{"formula": "an isolated pair of neutral Rh and Lu atoms", "case": "lowest electronic state found, spin-unrestricted", "xc": "scalar-relativistic r2SCAN", "expectation value of the total spin-squared operator S² at r = 0.8 Å": 2.00, "expectation value of the total spin-squared operator S² at r = 0.9 Å": 0.28, "expectation value of the total spin-squared operator S² at r = 1 Å": 0.19, "expectation value of the total spin-squared operator S² at r = 1.1 Å": 0.23, "expectation value of the total spin-squared operator S² at r = 1.2 Å": 0.30, "expectation value of the total spin-squared operator S² at r = 1.3 Å": 0.34}
{"formula": "an isolated pair of neutral Br and Mo atoms", "case": "lowest electronic state found, spin-unrestricted", "xc": "scalar-relativistic r2SCAN", "expectation value of the total spin-squared operator S² at r = 1.3 Å": 0.75, "expectation value of the total spin-squared operator S² at r = 1.4 Å": 0.75, "expectation value of the total spin-squared operator S² at r = 1.5 Å": 8.76, "expectation value of the total spin-squared operator S² at r = 1.6 Å": 8.76, "expectation value of the total spin-squared operator S² at r = 1.8 Å": 8.76, "expectation value of the total spin-squared operator S² at r = 2 Å": 8.76}
{"formula": "He–Tl pair (neutral atoms, isolated)", "case": "lowest-energy spin-unrestricted solution found", "xc": "scalar-relativistic r2SCAN", "expectation value of the total spin-squared operator S² at r = 0.1 Å": 3.75, "expectation value of the total spin-squared operator S² at r = 0.125 Å": 3.75, "expectation value of the total spin-squared operator S² at r = 0.15 Å": 3.75, "expectation value of the total spin-squared operator S² at r = 0.2 Å": 3.75, "expectation value of the total spin-squared operator S² at r = 0.25 Å": 3.75, "expectation value of the total spin-squared operator S² at r = 0.3 Å": 3.75}
{"formula": "an isolated pair of neutral Xe and Cs atoms", "case": "lowest electronic state found, spin-unrestricted", "xc": "scalar-relativistic r2SCAN", "expectation value of the total spin-squared operator S² at r = 2.4 Å": 0.75, "expectation value of the total spin-squared operator S² at r = 2.6 Å": 0.75, "expectation value of the total spin-squared operator S² at r = 2.8 Å": 0.75, "expectation value of the total spin-squared operator S² at r = 3 Å": 0.75, "expectation value of the total spin-squared operator S² at r = 3.25 Å": 0.75, "expectation value of the total spin-squared operator S² at r = 3.5 Å": 0.75}